First-principles data

At the r2SCAN+U level, Gd₃MoO₇ (P2₁2₁2₁, no. 19) shows a magnetic moment of 0.00 Bohr magnetons per atom.